DFT results

## Mg2Hf3Ta2N8H2 in #69
DFT (r2SCAN) results
shear strain γ at the maximum of the stress–strain curve: 30 %
peak shear stress of the perfect crystal on (001) along the a axis: 35.5 GPa